Calculated properties

We ran r2SCAN+rVV10 on TaRuS4 (Pmn21) and found that its N(EF) is 0.18 per eV per atom.
When Y2As (Pnma) is calculated with r2SCAN+rVV10, the net spin moment is 0.00 μB per atom.
We ran r2SCAN+U on BaFeSi4O10 (P4/ncc) and found that its mh* (ab plane) is 42 m_0.
We ran r2SCAN+rVV10 on Cs2Gd6N2Te7 (C2/m) and found that its net spin moment is 0.00 μB per atom.